{"compound": "Ta4Rh5Sb5", "space_group": "I-4", "method": "DFT-r2SCAN", "mean phonon frequency (Ta) [cm-1]": 141, "mean phonon frequency (Rh) [cm-1]": 189, "mean phonon frequency (Sb) [cm-1]": 153}
{"compound": "NiHoC2", "space_group": "Amm2, No. 38", "method": "DFT-r2SCAN", "vibrational free energy (50 K) [meV/atom]": 72, "vibrational free energy (100 K) [meV/atom]": 70, "vibrational free energy (200 K) [meV/atom]": 60, "vibrational free energy (298 K) [meV/atom]": 42, "vibrational free energy (600 K) [meV/atom]": -49, "vibrational free energy (1000 K) [meV/atom]": -224}
{"compound": "Li2FeBr4", "space_group": "Cmmm", "method": "r²SCAN+U", "highest phonon frequency [cm-1]": 316, "highest longitudinal phonon frequency at gamma [cm-1]": 316, "mean phonon frequency [cm-1]": 137, "Debye temperature of the mean phonon frequency [K]": 263, "widest phonon gap [cm-1]": 11, "zero point energy [meV/atom]": 25.5}
{"compound": "ordered Cd0.25Zn0.75O", "space_group": "Pmn21, No. 31", "method": "DFT-r2SCAN", "largest shear thickness coupling k2 [%]": 17.8, "largest clamped film e31f [C/m²]": 1.43, "largest harvesting figure [GPa]": 19.9}
{"compound": "Sr2NbO3N", "space_group": "Cmcm", "method": "DFT-r2SCAN", "remark": "has imaginary modes", "electronic permittivity": 5.73, "refractive index": 2.39, "birefringence": 0.644, "reflectance below the gap": 0.169, "electronic polarisability [Å³ per formula unit]": 15.1, "highest polar longitudinal frequency [cm-1]": 990}
{"compound": "RhAuS2", "space_group": "R-3m, No. 166", "system": "temperature: 300 K", "method": "DFT-r2SCAN", "frequency below which heat is carried in 100 nm grains (50%) [cm-1]": 106, "frequency below which heat is carried in 100 nm grains (90%) [cm-1]": 197}
{"compound": "PdSb2F12", "space_group": "P-1, No. 2", "method": "r²SCAN and r²SCAN+rVV10", "static permittivity": 4.5}
{"compound": "AlIn2Sb3", "space_group": "I-4m2, No. 119", "system": "holes", "method": "r²SCAN with spin–orbit coupling", "remark": "The undoped crystal's own electrons and holes change the coefficient by 10 μV/K or more up to 10¹⁹ per cm³ at 900 K, and the second set's often at heavier doping and lower temperature too. Those values hang on the gap, and on giving electrons and holes the same relaxation time. r2SCAN usually makes a gap too narrow. HSE06 gives these bands a gap of 0.70 eV", "Seebeck coefficient at 300 K (doping 1e+18 per cm³) [μV/K]": 354, "Seebeck coefficient at 300 K (doping 1e+19 per cm³) [μV/K]": 198, "Seebeck coefficient at 300 K (doping 1e+20 per cm³) [μV/K]": 80}
{"compound": "Ag3SeO4F", "space_group": "P-43m, No. 215", "system": "conduction electrons", "method": "HSE06 with spin–orbit coupling", "Seebeck coefficient at 600 K (doping 1e+18 per cm³) [μV/K]": -455, "Seebeck coefficient at 600 K (doping 1e+19 per cm³) [μV/K]": -261, "Seebeck coefficient at 600 K (doping 1e+20 per cm³) [μV/K]": -98}
{"compound": "MnI2O6", "space_group": "P21, No. 4", "method": "r²SCAN and HSE06", "remark": "signs depend on the cell's orientation", "piezoelectric stress coefficient (e34) [C/m²]": 0.81, "piezoelectric stress coefficient (e36) [C/m²]": -0.04}
{"compound": "MgZnGeO4", "space_group": "P4122", "method": "DFT-r2SCAN", "energy of formation [eV/atom]": -2.17}
{"compound": "Al2(SeO3)3", "space_group": "P63/m", "system": "at 300 K", "method": "DFT-r2SCAN", "median speed (heat carriers along the worst direction) [km/s]": 1.8, "median lifetime (heat carriers along the worst direction) [ps]": 25}